First-principles data

Calculations on LaNiGeH [I41md] with DFT (PBE) yield a ρ of 6.97 g/cm3, an energy relative to the most stable decomposition products of 59 meV/atom, a cohesive energy of the solid of 4.36 eV atom⁻¹ and a total density of states (TDOS) at E_F of 0.72 per eV per atom.
With r2SCAN+U, we obtain for KFe2SbO5 [R3] a cell volume per atom of 15.4 Å3/atom.
Calculations on Li2SiP2 [Cc] with HSE06 hybrid DFT yield a calculated band-gap energy of 2.37 eV.
With r2SCAN+rVV10, we obtain for GaN₅O₁₄ [C2, No. 5] a ρ of 2.49 g/cm3, an energy relative to the most stable decomposition products of -10 meV/atom and a cohesive energy of the solid of 3.81 eV atom⁻¹.